| crystal | space group | case | theory | remark | formation energy [eV] |
|---|---|---|---|---|---|
| monoclinic Sr3MgCu3 | No. 11 | neutral Sr monovacancy (6-fold site), 28-atom cell, from the pure elements | PET-OMat-S (machine-learned potential) | - | 1.6 |
| tetragonal ScPd9Ag2 | No. 123 | neutral Sc on the Pd site (site 3 of 4), 24-atom cell, from the pure elements | HSE06 | doubtful: it includes the strain energy of another functional's geometry | -3.2 |